Simulation summary

## (101)-oriented alpha-cristobalite SiO₂ with 4.9 Q3 Si-OH surface sites per nm², band of the Si-O stretch of O bonded to Hf and Si (mixed with the C-C stretch of CH3 bonded to C; one mode per cell) at the reacting site after the step O-H* + Hf(NEt2)4 → O-Hf(NEt2)3* + HNEt2, cell area 1.6 nm²
rev-vdW-DF2 results
remark: the product may have lower forms
mean length of the stretching bonds: 1.604 Å